DFT results

ωB97M-V//ωB97X-D3(BJ) gives the reaction NbFCl⁺(g) → NbCl⁺(g) + F(g) (remark: not checked against measurements) a ΔE of dissociation at 0 K of 5.63 eV.
PBEsol on HSE06 geometries gives the Zn_Ga-H_i associate in IGZO (P2/m, monoclinic) (Ga and Zn ordered in rows, charge +1, spin 1/2, about C1 symmetry, nucleus: Ga with 5 O at 1.85 to 2.14 Å, 1.94 Å from the atom with the most spin) a ⁶⁹Ga quadrupole coupling constant of 11.1 MHz and a spin density integrated over the atom's Voronoi cell of -0.004 electrons.
B3LYP-D4/C-PCM with 12 explicit outer waters predicts that HS⁻ dissolved in water (singlet; ligand, in any protonation state: sulfide) has a ⟨nHB⟩ donated to outer-shell waters of 0.0 and a mean number of H-bonds accepted by the solute from the outer waters of 3.7.
PBEsol gives Pca2₁ ZrO2 with 6.25% Ti on the cation sites (σ = 0, Zr30Ti2O64 SQS (one configuration), lowest path found for P reversal of 32 f.u., no constraint on the path) (remark: not checked against measurements; the saddle is unconfirmed) an energy barrier for polarization reversal of 30.2 meV per formula unit.